DFT results

| Formula | Space group | System | Theory | Density of states within about 0.2 eV of the Fermi level [states/eV per atom] |
|---|---|---|---|---|
| Pt2Ir2SiGe3 | Pm, No. 6 | lattice parameters set to Pt2Ni2SiGe3 values | GGA-PBEsol | 0.152 |